Calculated properties

We ran RPBE//rev-vdW-DF2 on the surface reaction *HBr → *Br + *H on the Mo(321) surface already carrying 7.2 bromine atoms per nm² (in-plane cell area 1.11 nm²) (remark: the saddle is mainly another motion than the bond's breaking) and found that its activation barrier for the back reaction starting from separately adsorbed products is 2.14 eV.
When a near-interface interstitial H atom in the HfO₂-on-GaAs(110) stack (6.2 Å into the GaAs from interface 2, the lower (110) face of GaAs against HfO2, bonded to 1 As + 1 Ga at charge +1, bonded to 1 Ga at charge -1) is calculated with TASK (remark: one site in one model; its depth differs with its charge; the same calculation in HSE06 missed its lab check), the Fermi level position above the GaAs VBM where the stable charge state changes between +1 and -1 is 0.72 eV.
When gaseous SbH2(NH2) (name: amidodihydridoantimony) is calculated with G0W0@ωB97X-D3(BJ)//ωB97X-D3(BJ), the binding energy of occupied level 1, counted from the highest, with levels of like energy grouped is 9.7 eV.
We ran r2SCAN ΔSCF on r2SCAN+rVV10 geometries on a C atom (bonded to 3 H and C; one of 3 alike) of intact adsorbed tBuCOOH on hydroxylated monoclinic HfO₂(1̄11) surface (2.3 terminal OH/nm², 2.3 bridging OH/nm²) (adsorbed at a surface density of 0.76 × 10¹⁴ per cm²) (remark: not checked against measurements; at best metastable, as a reacted form is lower) and found that its core-level C 1s binding-energy shift (relative to C bonded to 3 H and C in gaseous tBuCOOH, a mean over 3 such atoms) is -0.67 eV, its initial-state part of the C 1s shift (relative to C bonded to 3 H and C in gaseous tBuCOOH, a mean over 3 such atoms) is 0.42 eV and its final-state (screening) part of the C 1s shift (relative to C bonded to 3 H and C in gaseous tBuCOOH, a mean over 3 such atoms) is -1.09 eV.